Simulation summary

monoclinic C<sub>8</sub>H<sub>8</sub>BrNO<sub>2</sub> (P2<sub>1</sub>, #4), under an applied pressure of 2 GPa; rev-vdW-DF2; computed band gap: 2.26 eV